With BEEF-vdW, we obtain for β-krypton(II) fluoride (under an applied pressure of 0.5 GPa) a volume of 21.5 Å³/atom. Calculations on BaSrFe2C6 (Fm-3m) with PBEsol+SOC yield a density of states within about 0.2 eV of the Fermi level of 0.868 states/eV per atom, a largest spin moment on one atom of 0.934 μB and a largest orbital moment on one atom, in size of 0.003 μB. Calculations on tetragonal Ti2TaBi (P4/mmm) with PET-OMAD-S (machine-learned potential) yield a bulk modulus of 113 GPa. Calculations on rhombohedral GeAs2S4 (R-3m) with hybrid DFT (HSE06) yield a computed smallest direct gap of 1.162 eV. Calculations on rhombohedral Pb3GeSe4 (R-3m) with GFN1-xTB (tight binding) yield a volume of 24.2 Å³/atom. With DFT (PBEsol), we obtain for rhombohedral PtNi3 (R-3m) (under +1.5% shear between [1-100] and [0001]) a net moment of 0.58 μB/atom. In the lab, unstrained Ni0.75Pt0.25 (alloy) shows a saturation moment per atom of 0.44 μB. Calculations on orthorhombic Hf3Zr2TiAu3Cu3 (Cmm2) with vdW-DF-cx (remark: doubtful: it includes the strain energy of another functional's geometry) yield an energy of formation of -0.35 eV/atom. With hybrid DFT (HSE06), we obtain for Al2CTe (I-42d) a computed band gap of 1.40 eV. Calculations on orthorhombic TaTi3Si4 (Pmm2) with HSEsol yield a computed band gap of 0.00 eV. Calculations on Ca3AsIBr2 (P4/mmm) with MS2 yield a hole mass (harmonic mean over directions) of 0.411 m_e. With MACE-MPA-0 (machine-learned potential), we obtain for tetragonal Ir2InGe (P4/mmm) a volume of 15.8 Å³/atom. With optB88-vdW, we obtain for orthorhombic CsRbAu2F8 (Imm2) (remark: doubtful: it includes the strain energy of another functional's geometry) an energy of formation of -1.91 eV/atom. With DFT (PBEsol), we obtain for tetragonal CaCuPtSi2 (I-4m2) (-1.2% biaxial strain parallel to (001)) (remark: without LO-TO splitting) a top optical phonon of 412 cm-1. With GAM, we obtain for orthorhombic B2NP (Pmc21) an energy of formation of -0.08 eV/atom. Calculations on monoclinic Ge3SSeTe (Cm) with hybrid DFT (HSE06) yield a volume of 24.1 Å³/atom. Calculations on rhombohedral Sc2SiGeSe6 (R3) with PET-OMAD-S+D3(BJ) (machine-learned potential) yield a shear modulus (Hill average) of 27.47 GPa, a Young's modulus (Hill average) of 67.37 GPa, a highest zone-centre vibration of the computed cell of 454.0 cm⁻¹, an energy of mixing from ScSiSe3 and ScGeSe3 in the R-3 structure of 1.137 meV/atom and a Poisson's ratio (Hill average) of 0.226.